First-principles data

the aqueous cleavage of the B-O bond of B(OH)2-OSi(OH)3 (a cluster model of borosilicate glass) by water (no further explicit waters, etchant at 1 mol/L, direct path with no adduct) was studied in LC-ωPBE-D3(BJ)/SMD//B3LYP-D4 (remark: this method missed its lab check), where its free energy of the pre-reaction complex with respect to the isolated reactants at 25 °C equals 10.8 kJ mol⁻¹, its Gibbs free energy of the TS relative to separated reactants, B-O formation with B-O cleavage and H transfer, at 25 °C equals 144.2 kJ mol⁻¹ and its ΔG_PC relative to isolated reactants (T = 25 °C) equals 9.5 kJ mol⁻¹.
Within DLPNO-CCSD(T)/CBS//B3LYP-D4 plus ωB97M-V/SMD solvation, aqueous Si–Si hydrolysis of the silicon model cluster SiH2(SiH3)–SiH3 (direct pathway with no adduct intermediate, in pure water, 2 extra water molecules treated explicitly) (remark: this method missed its lab check) is found to have a free energy of the pre-reaction complex with respect to the isolated reactants at 25 °C of 26.7 kJ mol⁻¹, a Gibbs energy of the transition state relative to the separated reactants (Si-O forming, Si-Si breaking and H transfer, 25 °C) of 168.1 kJ mol⁻¹ and a ΔG_PC relative to isolated reactants (T = 25 °C) of -36.0 kJ mol⁻¹.
Within ωB97M-V/SMD//B3LYP-D4, the splitting of the Si–N linkage of SiH(OH)2-NHSiH3 (a molecular model of silicon nitride) by a pair of HF molecules in aqueous media (3 more waters included explicitly, 1 mol dm⁻³ etchant with its components already associated, proceeds associatively) (remark: this method missed its lab check) is found to have a free energy of the pre-reaction complex with respect to the isolated reactants at 25 °C of 27.0 kJ mol⁻¹, a Gibbs free energy of the first transition state (Si-F bond formation) relative to the separated reactants at 25 °C of 46.0 kJ mol⁻¹, a Gibbs free energy of the intermediate (adduct) relative to the separated reactants at 25 °C of -13.9 kJ mol⁻¹ and a ΔG_PC relative to isolated reactants (T = 25 °C) of -47.5 kJ mol⁻¹.
Within PBE0-D3(BJ)/SMD//B3LYP-D4, the oxidation reaction of GeH(OH)2-SiH3 (cluster representation of SiGe) at its Ge–Si bond with the aqueous H2O2/F⁻ system (microsolvated by 3 additional waters, 1 M etchant with its components preassociated, oxidation via a stepwise route) (remark: this method missed its lab check) is found to have a free energy of the pre-reaction complex with respect to the isolated reactants at 25 °C of 7.7 kJ mol⁻¹, a Gibbs free energy of the first transition state (Si-F bond formation) relative to the separated reactants at 25 °C of 61.5 kJ mol⁻¹, a Gibbs free energy of the first intermediate (bond intact) relative to the separated reactants at 25 °C of 14.4 kJ mol⁻¹, a second-intermediate free energy ΔG measured from the separate reactants at 25 °C (bond ruptured, nothing bound in its place) of 31.2 kJ mol⁻¹, a Gibbs energy of the third intermediate relative to the separated reactants, with the bond broken and nothing in its place, 25 °C of 13.5 kJ mol⁻¹ and a Gibbs energy of the fourth intermediate relative to the separated reactants (with the bond broken and nothing in its place, 25 °C) of 43.3 kJ/mol.
Within ωB97M-V/C-PCM//B3LYP-D4, the aqueous cleavage of the Si-N bond of SiF3-N(CH3)SiH3 (a cluster model of SiCN) by H3PO4 (3 further explicit waters, etchant at 1 mol/L, associative path) (remark: this method missed its lab check) is found to have a free energy of the pre-reaction complex with respect to the isolated reactants at 25 °C of 35.1 kJ mol⁻¹, a Gibbs free energy of the first transition state (Si-O bond formation) relative to the separated reactants at 25 °C of 33.3 kJ mol⁻¹, a relative free energy ΔG of the adduct IM1 at 25 °C (separated reactants taken as zero) of 19.5 kJ mol⁻¹, a ΔG of TS2 vs. separated reactants (H transfer, 25 °C) of 34.2 kJ mol⁻¹, a ΔG of the second intermediate vs. separated reactants (adduct, 25 °C) of -12.3 kJ mol⁻¹ and a G_rel of the 3rd TS (Si-O bond-forming step, T = 25 °C, zero at separated reactants) of 6.0 kJ mol⁻¹.
the aqueous oxidation of the Si-H bond of Si(OSiH3)(SiH3)2-H (a cluster model of silicon's native oxide) by H2O2 with F⁻ (microsolvated by 3 additional waters, 1 M etchant with its components preassociated, oxidation via a stepwise route) was studied in LC-ωPBE-D3(BJ)/SMD//B3LYP-D4 (remark: this method missed its lab check), where its free energy of the pre-reaction complex with respect to the isolated reactants at 25 °C equals 27.9 kJ mol⁻¹, its Gibbs activation energy ΔG‡ of TS1 measured from the separate reactants (2 H transfers with formation of the Si-O bond, 25 °C) equals 55.7 kJ mol⁻¹, its Gibbs free energy of the intermediate (adduct) relative to the separated reactants at 25 °C equals 43.9 kJ mol⁻¹, its second transition-state free energy at 25 °C for oxygen–hydrogen bond formation with hydrogen transfer and cleavage of the Si–H and O–O bonds, referenced to infinitely separated reactants equals 120.0 kJ mol⁻¹ and its ΔG_PC relative to isolated reactants (T = 25 °C) equals -417.1 kJ mol⁻¹.
the breaking of the Si–O bond of Si(OH)2–O by H3PO4 accompanied by H3O⁺ in aqueous solution, in the Si(OH)2O(SiH2O) ring representing strained SiO2 (3 more waters included explicitly, 1 mol dm⁻³ etchant with its components already associated, proceeds associatively) was studied in PBE0-D3(BJ)/SMD//B3LYP-D4 (remark: this method missed its lab check), where its free energy of the pre-reaction complex with respect to the isolated reactants at 25 °C equals 19.9 kJ mol⁻¹, its Gibbs free energy of the first transition state (Si-O bond formation) relative to the separated reactants at 25 °C equals 30.5 kJ mol⁻¹, its Gibbs free energy of the intermediate (adduct) relative to the separated reactants at 25 °C equals 6.1 kJ mol⁻¹, its G_rel of transition state 2 (H transfer and Si–O bond rupture, 25 °C, zero at the isolated reactants) equals 4.0 kJ mol⁻¹ and its ΔG_PC relative to isolated reactants (T = 25 °C) equals -74.3 kJ mol⁻¹.
Within ωB97M-V/SMD//B3LYP-D4, the aqueous cleavage of the Si-O bond of Si(OH)2F-OSiH3 (a cluster model of SiO2) by HF2⁻ (4 further explicit waters, etchant at 1 mol/L, associative path) (remark: this method missed its lab check) is found to have a free energy of the pre-reaction complex with respect to the isolated reactants at 25 °C of 10.9 kJ mol⁻¹, a Gibbs free energy of the first transition state (Si-F bond formation) relative to the separated reactants at 25 °C of 24.7 kJ mol⁻¹, a relative free energy ΔG of the adduct IM1 at 25 °C (separated reactants taken as zero) of 5.2 kJ mol⁻¹, a ΔG of the second intermediate vs. separated reactants (adduct, 25 °C) of 27.0 kJ mol⁻¹, a Gibbs energy ΔG of the Si–O bond-breaking transition state TS3 at 25 °C referenced to infinitely separated reactants of 28.9 kJ mol⁻¹ and a ΔG_PC relative to isolated reactants (T = 25 °C) of -5.5 kJ mol⁻¹.
Within ωB97M-V/C-PCM//B3LYP-D4, the aqueous oxidation of the Ge-Ge bond of GeH2(GeH3)-GeH3 (a cluster model of germanium) by H2O2 (1 further explicit water, etchant at 1 mol/L, one-step oxidation) (remark: this method missed its lab check) is found to have a free energy of the pre-reaction complex with respect to the isolated reactants at 25 °C of 44.0 kJ mol⁻¹, a Gibbs energy barrier ΔG‡ from separated reactants, Ge-Ge and O-O rupture with 2 Ge-O bonds formed, 25 °C of 185.8 kJ mol⁻¹ and a ΔG_PC relative to isolated reactants (T = 25 °C) of -311.9 kJ mol⁻¹.
the aqueous cleavage of the Si-O bond of Si(OH)2-O in the ring Si(OH)2O(Si(OH)2O)2 (a cluster model of strained SiO2) by water (helped by H3PO4) (extra explicit waters: 3, etchant: 1 M, mechanism: associative) was studied in ωB97M-V/SMD//B3LYP-D4 (remark: this method missed its lab check), where its free energy of the pre-reaction complex with respect to the isolated reactants at 25 °C equals 5.9 kJ mol⁻¹ and its ΔG_PC relative to isolated reactants (T = 25 °C) equals 23.0 kJ mol⁻¹.
the H3PO4-assisted hydrolysis of the Si–H bond in SiF3-H in aqueous solution (extra explicit waters: 3, etchant: 1 M, mechanism: associative) was studied in LC-ωPBE-D3(BJ)/SMD//B3LYP-D4 (remark: this method missed its lab check), where its free energy of the pre-reaction complex with respect to the isolated reactants at 25 °C equals 32.3 kJ mol⁻¹, its Gibbs free energy difference ΔG at 25 °C of transition state 1 (Si-O formation accompanied by H transfer) with respect to the sum of the isolated reactants equals 58.5 kJ mol⁻¹, its Gibbs free energy of the intermediate (adduct) relative to the separated reactants at 25 °C equals 6.9 kJ mol⁻¹, its relative Gibbs energy of TS2 (Si-H cleavage and H transfer, 25 °C, separated reactants = 0) equals 68.5 kJ mol⁻¹ and its ΔG_PC relative to isolated reactants (T = 25 °C) equals -61.7 kJ mol⁻¹.
neutral hydrolysis in water of the Sc–O bond in the Sc silicate cluster model Sc(OH)2(H2O)–OSi(OH)3 (pure-water hydrolysis, 3 explicit water molecules added) was studied in PBE0-D3(BJ)/SMD//B3LYP-D4 (remark: this method missed its lab check; includes the metal's uptake of water; the metal may hold too few waters; forms with a further bridge, which can be much lower, were left out), where its free energy of the pre-reaction complex with respect to the isolated reactants at 25 °C equals -42.7 kJ mol⁻¹, its G(TS) − ΣG(isolated reactants) for Sc–O bond cleavage at 25 °C equals 3.2 kJ mol⁻¹ and its ΔG_PC relative to isolated reactants (T = 25 °C) equals -24.3 kJ mol⁻¹.
the aqueous cleavage of the Si-N bond of Si(NH2)2F-NHSiH3 (a cluster model of silicon nitride) by H3PO4 with H3O⁺ (3 further explicit waters, etchant at 1 mol/L, its parts already together, associative path) was studied in LC-ωPBE-D3(BJ)/SMD//B3LYP-D4 (remark: this method missed its lab check), where its free energy of the pre-reaction complex with respect to the isolated reactants at 25 °C equals -11.3 kJ mol⁻¹, its relative free energy ΔG of the adduct IM1 at 25 °C (separated reactants taken as zero) equals -44.6 kJ mol⁻¹, its ΔG(separated reactants → TS2) at 25 °C with 3 H transfers in TS2 equals -40.7 kJ mol⁻¹, its ΔG of the second intermediate vs. separated reactants (adduct, 25 °C) equals -84.2 kJ mol⁻¹, its G_rel of the 3rd TS (Si-O bond-forming step, T = 25 °C, zero at separated reactants) equals -39.0 kJ mol⁻¹ and its ΔG(INT3, adduct) vs. separated reactants at 25 °C equals -86.0 kJ mol⁻¹.
Within ωB97M-V/SMD//B3LYP-D4, hydrolytic cleavage of the tungsten–oxygen bond of the WO3 model compound WO2(OH)-OWO2OH by H3O⁺ in aqueous acid (reactants plus 2 explicit H2O, etchant conc. 1 M, hydrolysis route) (remark: this method missed its lab check; includes the metal's uptake of water; the metal may hold too few waters; forms with a further bridge, which can be much lower, were left out) is found to have a free energy of the pre-reaction complex with respect to the isolated reactants at 25 °C of -11.0 kJ mol⁻¹ and a ΔG_PC relative to isolated reactants (T = 25 °C) of 15.9 kJ mol⁻¹.
Within ωB97M-V/SMD//B3LYP-D4, the aqueous cleavage of the Si-O bond of SiH(GeH3)2-OH (a cluster model of SiGe) by water (helped by H3PO4) (3 further explicit waters, etchant at 1 mol/L, associative path) (remark: this method missed its lab check) is found to have a free energy of the pre-reaction complex with respect to the isolated reactants at 25 °C of 18.9 kJ mol⁻¹, a Gibbs activation energy ΔG‡ of TS1 measured from the separate reactants (2 H transfers with formation of the Si-O bond, 25 °C) of 66.7 kJ mol⁻¹, a Gibbs free energy of the intermediate (adduct) relative to the separated reactants at 25 °C of 65.9 kJ mol⁻¹ and a ΔG_PC relative to isolated reactants (T = 25 °C) of 22.4 kJ mol⁻¹.
Within ωB97M-V/C-PCM//B3LYP-D4, HF2⁻-mediated W–O bond scission in the WO3 model cluster WO2(OH)-OWO2OH in water (1 additional explicit water molecule(s), 1 M etchant, pathway starting with coordination of the new group to the metal) (remark: this method missed its lab check; includes the metal's uptake of water; the metal may hold too few waters; with so few waters the separated reactants lie too high, so the etchant seems too reactive; forms with a further bridge, which can be much lower, were left out) is found to have a free energy of the pre-reaction complex with respect to the isolated reactants at 25 °C of -39.5 kJ mol⁻¹, a ΔG(INT1) at 25 °C relative to separated reactants (scissile bond intact, incoming non-water ligand coordinated to the metal) of -90.5 kJ mol⁻¹, a Gibbs free energy of TS2 (W–F bond formation with H transfer) relative to the separated reactants at 25 °C of -67.5 kJ mol⁻¹, a G_rel of intermediate 2 after coordination of a new non-water ligand to the metal and before bond cleavage (25 °C, reference: separated reactants) of -124.1 kJ mol⁻¹, a Gibbs energy ΔG of the W–O bond-breaking transition state TS3 at 25 °C referenced to infinitely separated reactants of -80.0 kJ mol⁻¹ and a ΔG_PC relative to isolated reactants (T = 25 °C) of -105.5 kJ mol⁻¹.
Si-N bond breaking by aqueous NH4⁺/HF2⁻ etchant in the Si nitride model cluster Si(OH)2F-NHSiH3 (3 more waters included explicitly, 1 mol dm⁻³ etchant with its components already associated, proceeds associatively) was studied in PBE0-D3(BJ)/SMD//B3LYP-D4 (remark: this method missed its lab check), where its free energy of the pre-reaction complex with respect to the isolated reactants at 25 °C equals 9.5 kJ mol⁻¹, its Gibbs free energy of the first transition state (Si-F bond formation) relative to the separated reactants at 25 °C equals 44.0 kJ mol⁻¹, its relative free energy ΔG of the adduct IM1 at 25 °C (separated reactants taken as zero) equals 13.4 kJ mol⁻¹, its ΔG of TS2 vs. separated reactants (H transfer, 25 °C) equals 20.4 kJ mol⁻¹, its ΔG of the second intermediate vs. separated reactants (adduct, 25 °C) equals -3.2 kJ mol⁻¹ and its Gibbs energy ΔG of the Si–N bond-breaking transition state TS3 at 25 °C referenced to infinitely separated reactants equals 4.8 kJ mol⁻¹.
Within PBE0-D3(BJ)/SMD//B3LYP-D4, wet-chemical scission of the organosilicate low-k model compound Si(OSiH3)(CH3)2–OSiH3 at its Si–O bond by HF combined with H3PO4 in aqueous medium (3 more waters included explicitly, 1 mol dm⁻³ etchant with its components already associated, proceeds associatively) (remark: this method missed its lab check) is found to have a free energy of the pre-reaction complex with respect to the isolated reactants at 25 °C of 26.8 kJ mol⁻¹, a Gibbs free energy difference ΔG at 25 °C of transition state 1 (Si-F formation accompanied by H transfer) with respect to the sum of the isolated reactants of 88.3 kJ mol⁻¹, a Gibbs free energy of the intermediate (adduct) relative to the separated reactants at 25 °C of 84.4 kJ mol⁻¹ and a ΔG_PC relative to isolated reactants (T = 25 °C) of 13.0 kJ mol⁻¹.
Within PBE0-D3(BJ)/SMD//B3LYP-D4, the aqueous cleavage of the Si-N bond of the silicon oxynitride cluster model Si(OSiH3)(NH2)2-NHSiH3 by F⁻ with NH4⁺ (3 more waters included explicitly, 1 mol dm⁻³ etchant with its components already associated, proceeds associatively) (remark: this method missed its lab check) is found to have a free energy of the pre-reaction complex with respect to the isolated reactants at 25 °C of 12.3 kJ mol⁻¹, a Gibbs free energy of the first transition state (Si-F bond formation) relative to the separated reactants at 25 °C of 44.2 kJ mol⁻¹, a relative free energy ΔG of the adduct IM1 at 25 °C (separated reactants taken as zero) of 22.7 kJ mol⁻¹, a ΔG of TS2 vs. separated reactants (H transfer, 25 °C) of 39.9 kJ mol⁻¹, a ΔG of the second intermediate vs. separated reactants (adduct, 25 °C) of 23.2 kJ mol⁻¹ and a Gibbs energy ΔG of the Si–N bond-breaking transition state TS3 at 25 °C referenced to infinitely separated reactants of 32.9 kJ mol⁻¹.
the splitting of the silicon model compound Si(SiH3)F2-SiH3 at the Si-Si bond by the OH⁻ anion in water (no extra explicit waters, [etchant] = 1 mol/L, by an associative mechanism) was studied in PBE0-D3(BJ)/SMD//B3LYP-D4 (remark: this method missed its lab check; with so few waters the separated reactants lie too high, so the etchant seems too reactive), where its free energy of the pre-reaction complex with respect to the isolated reactants at 25 °C equals 18.6 kJ mol⁻¹, its relative free energy ΔG of the adduct IM1 at 25 °C (separated reactants taken as zero) equals -106.7 kJ mol⁻¹, its Gibbs energy change from the separated reactants to transition state 2 (Si–Si bond scission) at 25 °C equals -72.0 kJ mol⁻¹, its Gibbs free energy of the second intermediate (bond cleaved, new group on the central atom) relative to the separated reactants at 25 °C equals -86.3 kJ mol⁻¹ and its ΔG_PC relative to isolated reactants (T = 25 °C) equals -168.4 kJ mol⁻¹.
Within LC-ωPBE-D3(BJ)/SMD//B3LYP-D4, the aqueous cleavage of the Si-O bond of Si(CH3)2-O in the ring Si(CH3)2O(SiH2O)3 (a cluster model of a low-k organosilicate) by water (3 further explicit waters, in pure water, direct path with no adduct) (remark: this method missed its lab check) is found to have a free energy of the pre-reaction complex with respect to the isolated reactants at 25 °C of 24.9 kJ mol⁻¹, a free-energy barrier from the separated reactants for forming one Si–O bond and cleaving another Si–O bond with 4 hydrogen transfers at 25 °C of 128.5 kJ mol⁻¹ and a ΔG_PC relative to isolated reactants (T = 25 °C) of 31.1 kJ mol⁻¹.
Within r²SCAN-D4/SMD//B3LYP-D4, the aqueous cleavage of the Si-N bond of Si(CH2SiH3)(OH)2-NHSiH3 (a cluster model of SiCN) by two HF (3 further explicit waters, etchant at 1 mol/L, its parts already together, associative path) (remark: this method missed its lab check) is found to have a free energy of the pre-reaction complex with respect to the isolated reactants at 25 °C of 14.2 kJ mol⁻¹, a Gibbs free energy of the first transition state (Si-F bond formation) relative to the separated reactants at 25 °C of 38.4 kJ mol⁻¹, a Gibbs free energy of the intermediate (adduct) relative to the separated reactants at 25 °C of -4.7 kJ mol⁻¹, a ΔG of TS2 vs. separated reactants (Si–N cleavage, 25 °C) of -1.9 kJ mol⁻¹ and a ΔG_PC relative to isolated reactants (T = 25 °C) of -52.5 kJ mol⁻¹.
the oxidative attack of H2O2 together with HF on the Si–Si bond of the silicon model cluster SiH2(OH)-SiH3 in water (microsolvated by 3 additional waters, 1 M etchant with its components preassociated, oxidation via a stepwise route) was studied in ωB97M-V/SMD//B3LYP-D4 (remark: this method missed its lab check), where its free energy of the pre-reaction complex with respect to the isolated reactants at 25 °C equals 18.3 kJ mol⁻¹, its Gibbs activation energy ΔG‡ of TS1 measured from the separate reactants (5 H transfers with formation of the Si-O bond, 25 °C) equals 64.4 kJ mol⁻¹, its Gibbs free energy of the intermediate (adduct) relative to the separated reactants at 25 °C equals 40.0 kJ mol⁻¹, its relative Gibbs energy of TS2 at 25 °C (forming Si–O, breaking Si–Si and O–O, 2 H transfers, separated reactants = 0) equals 99.8 kJ mol⁻¹ and its ΔG_PC relative to isolated reactants (T = 25 °C) equals -516.3 kJ mol⁻¹.
the aqueous cleavage of the Ge-H bond of Ge(SiH3)3-H (a cluster model of SiGe) by F⁻ with NH4⁺ (3 further explicit waters, etchant at 1 mol/L, its parts already together, direct path with no adduct) was studied in ωB97M-V/C-PCM//B3LYP-D4 (remark: this method missed its lab check), where its free energy of the pre-reaction complex with respect to the isolated reactants at 25 °C equals 39.9 kJ mol⁻¹, its Gibbs free energy of activation for Ge–F bond formation, Ge–H bond cleavage and H transfer at 25 °C relative to the separated reactants equals 157.6 kJ mol⁻¹ and its ΔG_PC relative to isolated reactants (T = 25 °C) equals 62.6 kJ mol⁻¹.
Within ωB97M-V/C-PCM//B3LYP-D4, the Si–N scission of a water-solvated silicon nitride cluster (Si(NH2)(OH)2-NH2) by H3PO4 in combination with the H3O⁺ cation (3 more waters included explicitly, 1 mol dm⁻³ etchant with its components already associated, proceeds associatively) (remark: this method missed its lab check) is found to have a free energy of the pre-reaction complex with respect to the isolated reactants at 25 °C of -14.1 kJ mol⁻¹, a Gibbs free energy of the first transition state (Si-O bond formation) relative to the separated reactants at 25 °C of -12.7 kJ mol⁻¹, a Gibbs free energy of the intermediate (adduct) relative to the separated reactants at 25 °C of -85.2 kJ mol⁻¹, a G_rel of transition state 2 (H transfer and Si–N bond rupture, 25 °C, zero at the isolated reactants) of -56.0 kJ mol⁻¹ and a ΔG_PC relative to isolated reactants (T = 25 °C) of -137.1 kJ mol⁻¹.
Ga–O scission by H3PO4(aq) in a cluster model of In, Ga, Zn or Sn oxide such as IGZO or ITO (Ga(OH)2(H2O)–OZn(OH)(H2O)2) (3 more waters included explicitly, 1 mol dm⁻³ etchant, proceeds directly with no adduct) was studied in ωB97M-V/C-PCM//B3LYP-D4 (remark: this method missed its lab check; includes the metal's uptake of water; the metal may hold too few waters; forms with a further bridge, which can be much lower, were left out), where its free energy of the pre-reaction complex with respect to the isolated reactants at 25 °C equals -63.7 kJ mol⁻¹, its Gibbs free energy of the TS relative to separated reactants, Ga-O formation with Ga-O cleavage and H transfer, at 25 °C equals -16.8 kJ mol⁻¹ and its ΔG_PC relative to isolated reactants (T = 25 °C) equals -73.6 kJ mol⁻¹.
H3PO4 attack on a NbO(OH)2-ONbO(OH)2 cluster representing Nb2O5 with Nb–O bond rupture in aqueous medium (1 M etchant, 3 more waters treated explicitly, bond from the metal to the incoming group forms first) was studied in PBE0-D3(BJ)/SMD//B3LYP-D4 (remark: this method missed its lab check; includes the metal's uptake of water; the metal may hold too few waters; forms with a further bridge, which can be much lower, were left out), where its free energy of the pre-reaction complex with respect to the isolated reactants at 25 °C equals -14.5 kJ mol⁻¹, its Gibbs free energy of the first transition state (Nb-O bond formation) relative to the separated reactants at 25 °C equals -0.2 kJ mol⁻¹, its intermediate free energy referenced to the free reactants (bond not yet broken, entering group other than water bonded to the metal, 25 °C) equals -40.8 kJ mol⁻¹, its ΔG of TS2 vs. separated reactants (Nb–O cleavage, 25 °C) equals -10.2 kJ mol⁻¹ and its ΔG_PC relative to isolated reactants (T = 25 °C) equals -23.2 kJ mol⁻¹.
cleavage of Si-C in Si(OH)F2-CH2SiH3 by 2 HF (aq), cluster model of SiC or SiCO (3 more waters included explicitly, 1 mol dm⁻³ etchant with its components already associated, proceeds associatively) was studied in LC-ωPBE-D3(BJ)/SMD//B3LYP-D4 (remark: this method missed its lab check), where its free energy of the pre-reaction complex with respect to the isolated reactants at 25 °C equals 28.7 kJ mol⁻¹, its Gibbs activation energy ΔG‡ of TS1 measured from the separate reactants (4 H transfers with formation of the Si-F bond, 25 °C) equals 48.9 kJ mol⁻¹, its relative free energy ΔG of the adduct IM1 at 25 °C (separated reactants taken as zero) equals 27.8 kJ mol⁻¹, its Gibbs free energy of TS2 (Si–F bond formation with H transfer) relative to the separated reactants at 25 °C equals 56.4 kJ mol⁻¹, its ΔG of the second intermediate vs. separated reactants (adduct, 25 °C) equals 44.1 kJ mol⁻¹ and its Gibbs energy of the third transition state relative to the separated reactants (Si-C breaks and 3 H transfers, 25 °C) equals 142.0 kJ/mol.
Within DLPNO-CCSD(T)/CBS//B3LYP-D4 plus ωB97M-V/SMD solvation, the Si(GeH3)(OH)2-GeH3 + HO2⁻ reaction in aqueous solution (Si–Ge bond oxidation, SiGe cluster model) (multi-step oxidation in 1 M etchant, no added explicit water molecules) (remark: this method missed its lab check; with so few waters the separated reactants lie too high, so the etchant seems too reactive) is found to have a free energy of the pre-reaction complex with respect to the isolated reactants at 25 °C of -30.7 kJ mol⁻¹, a Gibbs free energy difference ΔG at 25 °C of transition state 1 (Si-O formation accompanied by H transfer) with respect to the sum of the isolated reactants of 5.7 kJ mol⁻¹, a Gibbs free energy of the intermediate (adduct) relative to the separated reactants at 25 °C of -43.6 kJ mol⁻¹, a ΔG‡ of TS2 measured from the separated reactants at 25 °C (Ge–O formation with Si–Ge and O–O scission and H transfer) of -30.0 kJ mol⁻¹ and a ΔG_PC relative to isolated reactants (T = 25 °C) of -506.5 kJ mol⁻¹.
Within ωB97M-V/C-PCM//B3LYP-D4, H3PO4 attack on a Ge(OH)3-OGe(OH)3 cluster representing GeO2 with Ge–O bond rupture in aqueous medium (extra explicit waters: 4, etchant: 1 M, mechanism: associative) (remark: this method missed its lab check) is found to have a free energy of the pre-reaction complex with respect to the isolated reactants at 25 °C of 15.8 kJ mol⁻¹, a Gibbs free energy of the first transition state (Ge-O bond formation) relative to the separated reactants at 25 °C of 42.0 kJ mol⁻¹, a relative free energy ΔG of the adduct IM1 at 25 °C (separated reactants taken as zero) of 7.7 kJ mol⁻¹, a ΔG of TS2 vs. separated reactants (H transfer, 25 °C) of 25.9 kJ mol⁻¹, a ΔG of the second intermediate vs. separated reactants (adduct, 25 °C) of 17.4 kJ mol⁻¹ and a Gibbs energy ΔG of the Ge–O bond-breaking transition state TS3 at 25 °C referenced to infinitely separated reactants of 19.9 kJ mol⁻¹.
Within PBE0-D3(BJ)/SMD//B3LYP-D4, aqueous cleavage of the Si-O bond in Si(OH)3-OH by H2O with help from HF (extra explicit waters: 3, etchant: 1 M, mechanism: associative) (remark: this method missed its lab check) is found to have a free energy of the pre-reaction complex with respect to the isolated reactants at 25 °C of 13.8 kJ mol⁻¹, a Gibbs free energy of the first transition state (Si-O bond formation) relative to the separated reactants at 25 °C of 67.6 kJ mol⁻¹, a relative free energy ΔG of the adduct IM1 at 25 °C (separated reactants taken as zero) of 64.2 kJ mol⁻¹, a ΔG of the second intermediate vs. separated reactants (adduct, 25 °C) of 78.5 kJ mol⁻¹, a ΔG(INT3, adduct) vs. separated reactants at 25 °C of 63.9 kJ mol⁻¹ and a ΔG_PC relative to isolated reactants (T = 25 °C) of 15.9 kJ mol⁻¹.
Within PBE0-D3(BJ)/SMD//B3LYP-D4, the breaking of the Si-N bond by NH2O⁻(aq) in SiN_x modeled as the cluster Si(NHSiH3)3-NH2 (extra explicit waters: 3, etchant: 1 M, mechanism: associative) (remark: this method missed its lab check) is found to have a free energy of the pre-reaction complex with respect to the isolated reactants at 25 °C of 5.4 kJ mol⁻¹, a Gibbs free energy difference ΔG at 25 °C of transition state 1 (Si-O formation accompanied by H transfer) with respect to the sum of the isolated reactants of 60.1 kJ mol⁻¹, a relative free energy ΔG of the adduct IM1 at 25 °C (separated reactants taken as zero) of 29.6 kJ mol⁻¹, a ΔG of TS2 vs. separated reactants (H transfer, 25 °C) of 35.6 kJ mol⁻¹ and a ΔG of the second intermediate vs. separated reactants (adduct, 25 °C) of 6.8 kJ mol⁻¹.